{"compound": "V_O + N near the interface of a-HfO2 on a-In2O3", "system": "0.0 Å deep in a-HfO2, measured from interface 1", "method": "r²SCAN", "remark": "one site in one model; shallow levels aren't counted; the defect moves or rebonds away from this site; includes a wider rearrangement of the stack; a more oxidized form may be more stable; its depth differs with its charge", "lowest-formation-energy charge state with the Fermi level at the valence band edge of amorphous In2O3 [e]": 5}
{"compound": "Mg-for-Ru substitution in amorphous Ru80P20", "system": "avg. over sites", "method": "PBEsol on r²SCAN geometries", "remark": "not checked against measurements; a learned potential made the glass; sites were chosen for an easy hop of the host's atom", "binding energy of the solute–V_Ru pair at neighbouring sites (positive = bound) [eV]": 0.43}
{"compound": "zinc-blende Si0.5Ge0.5", "system": "Mn_i, an ordered alloy, charge +2, spin 5/2, about Td symmetry, nucleus: Si with 4 Ge at 2.40 to 2.47 Å and 1 Mn at 2.51 Å, 2.51 Å from the atom with the most spin, mean of 4 alike", "method": "r²SCAN on HSE06 geometries", "remark": "the isotropic part lacks core polarization", "isotropic ²⁹Si hyperfine parameter A_iso [MHz]": 1.88, "silicon-29 dipolar hyperfine coupling constant (A∥ − A_iso)/2 [MHz]": 1.09}
{"compound": "amorphous mixed oxide of indium, gallium and zinc in the atomic proportions 3:2:1", "system": "Zn atom (neighbours O at 1.93, 1.97, 1.99 and 2.06 Å; nearest metal Ga at 3.10 Å), melt-quench model no. 8, without defects", "method": "r²SCAN ΔSCF", "remark": "not checked against measurements; a learned potential made the glass", "Zn 2p BE shift vs. mean Zn BE of the defect-free film [eV]": 0.06}
{"compound": "atomic N adsorbed on fluorinated α-Al2O3(1-102), with 8.2 terminal F and 8.2 bridging F per nm²", "system": "coverage of 0.82 nm⁻²", "method": "rev-vdW-DF2//r²SCAN+rVV10", "remark": "not checked against measurements; the surface is metastable, as it has a lower form", "energy of adsorption, negative when adsorption is favorable [eV]": -0.08, "adsorption energy E_ads, with ½ E(N2) as the adsorbate reference [eV]": 5.07}
{"compound": "the reaction Rh(CO)2* → Rh(CO)* + CO* on Rh(100)", "method": "RPBE//rev-vdW-DF2", "remark": "an earlier saddle may be higher", "E_TS − E_IS, with the adsorbed reactant as initial state [eV]": 0.35}
{"compound": "clean Co(0001) surface", "system": "Cl atom (bonded to Mo, and to 2 Co of the surface; one of 2 alike) of intact adsorbed MoOCl4, surface coverage 1.19 nm⁻²", "method": "r²SCAN on r²SCAN+rVV10 geometries", "remark": "at best metastable, as a reacted form is lower", "Bader charge on Cl in the ground state [e]": -0.54, "atoms-in-molecules (AIM) charge on Cl with the core vacancy present and its charge counted [e]": -0.04, "number of electrons gained by the adsorbate on core-hole formation from Bader analysis, which overestimates the charge transfer": 0.71}
{"compound": "free-standing (101) slab of tetragonal (P42/nmc) HfO2 with 6 cation layers", "system": "indexed on a 3.6 × 3.6 × 5.2 Å cell, with 2 H2O taken up on each face, doped with 2 Y for Hf and 1 O vacancy per 45 Å² cell, dopants in the second cation layer at the face with the lower vacuum level before doping", "method": "r²SCAN on r²SCAN+rVV10 geometries", "remark": "the same calculation in r2SCAN+rVV10 missed its lab check; the doped film is only metastable with the dopants in the middle", "Y seg. energy vs. mid-slab position (favourable when negative) [eV per Y]": 0.002}